Simulation summary

[DFT-r2SCAN] AlB3P3As (space group Pm), point defect Si_As, 1 of 8 replaced: lattice constant a = 5.683 Å, b-axis length = 3.361 Å, c-axis lattice parameter = 5.969 Å, avg. dopant–NN distance (4 neighbors) = 2.114 Å, ΔV_atom/V_atom = -0.490 %
[DFT-r2SCAN] Zn3Hg3Cd2S8 (space group P-4), point defect Ga_Cd (site 1 of 2), 1 of 4 replaced: lattice constant a = 5.740 Å, c-axis lattice parameter = 11.22 Å, avg. dopant–NN distance (4 neighbors) = 2.323 Å, ΔV_atom/V_atom = -0.442 %
[DFT-r2SCAN] Ca6Zn5Ga (space group C2/m), Mg substituting for Zn (site 2 of 3), 1 in 15: lattice constant a = 5.152 Å, b-axis length = 15.47 Å, c-axis lattice parameter = 7.431 Å, avg. dopant–NN distance (8 neighbors) = 3.281 Å, ΔV_atom/V_atom = 1.399 %
[DFT-PBEsol] Cu6Pd5Fe (space group Immm): lattice constant a = 3.811 Å, b-axis length = 7.040 Å, c-axis lattice parameter = 11.48 Å, mass density = 10.45 g/cm^3, mean NN distance = 2.572 Å, minimum atomic pair distance r_min = 2.543 Å
[DFT-PBEsol] CaZn2Sb2 (space group Amm2): lattice constant a = 4.335 Å, b-axis length = 4.282 Å, c-axis lattice parameter = 13.37 Å, mass density = 5.544 g/cm^3, mean NN distance = 2.791 Å, minimum atomic pair distance r_min = 2.653 Å
[DFT-r2SCAN] La2Au4CuGa3 (space group P-4m2), Pd substituting for Au (site 3 of 3), 25% Pd: lattice constant a = 4.434 Å, c-axis lattice parameter = 10.32 Å, avg. dopant–NN distance (5 neighbors) = 2.517 Å, ΔV_atom/V_atom = -1.375 %
[DFT-r2SCAN] Al6Pt9Pd (space group Cm), pair in the close arrangement: lattice constant a = 10.84 Å, b-axis length = 7.961 Å, c-axis lattice parameter = 10.75 Å, minimum Pd–Pd separation = 2.728 Å
[DFT-r2SCAN] L12 Pd3Fe, point defect Mn_Pd, 1 of 24 replaced: lattice constant a = 3.862 Å, avg. dopant–NN distance (12 neighbors) = 2.730 Å, ΔV_atom/V_atom = 0.121 %
[DFT-PBEsol] In2Hf, (001)-cut slab, ~13 Å thick: lattice constant a = 4.356 Å, b-axis length = 4.356 Å, mean NN distance = 3.009 Å, height difference Δz between the highest and lowest atoms = 11.80 Å
[DFT-r2SCAN] Zn7S5Te2 (space group P1): lattice constant a = 3.966 Å, b-axis length = 8.792 Å, c-axis lattice parameter = 9.700 Å
[HSE06+D3] Hf5SSe8Te (space group Cm): lattice constant a = 6.485 Å, b-axis length = 18.72 Å, c-axis lattice parameter = 6.421 Å, mass density = 7.173 g/cm^3, mean NN distance = 2.633 Å, β angle of the conventional unit cell = 90.86 degrees
[DFT-r2SCAN] Fe4AlSi3 (space group P4/mmm): lattice constant a = 3.883 Å, c-axis lattice parameter = 5.505 Å